## α-cristobalite SiO$_2$(101) with a single-silanol density of 4.9 nm⁻², band of the O-H stretch of OH bonded to Si (one mode per cell) at the reacting site after the step O-HfCl3* + NH3 → O-HfCl2(NH2)* + HCl (earlier: HfCl4 binds at O-H and loses Cl as HCl), 1.6 nm² per periodic cell
DFT (PBEsol) results
remark: the product may have lower forms
avg. bond length (stretching bonds): 0.976 Å

## β-Si3N4(0001) with 6.0 NH2 and 6.0 NH per nm², band of the N-H stretch of hydrogen-bonded NH2 bonded to two Si (the lower in wavenumber of 2 such; one mode per cell) at the reacting site before the step N-MoF5* + NH3 → N-MoF4(NH2)* + HF (earlier: MoF6 binds at N-H and loses F as HF; one surface proton had also moved), 1.5 nm² cell
DFT (PBEsol) results
avg. bond length (stretching bonds): 1.078 Å

## otherwise hydrogen-covered silicon (110) face, band of the Si-H stretch of SiH3 bonded to Si (3 modes per cell) at the reacting site after the step SiH4(g) → SiH3* + H* (at two bonded surface atoms (bare Si and bare Si)), 1.3 nm² per periodic cell
DFT (PBEsol) results
remark: the product may have lower forms
avg. bond length (stretching bonds): 1.500 Å

## hydroxylated α-Al$_2$O$_3$(0001) slab bearing 15.3 bridging OH per square nanometer of surface, band of the O-H stretch of hydrogen-bonded OH bonded to two Al (one mode per cell) at the reacting site after the step O-H* + MoOCl4 → O-MoOCl3* + HCl, 1.4 nm² per periodic cell
rev-vdW-DF2 results
remark: the product may have lower forms
avg. bond length (stretching bonds): 0.974 Å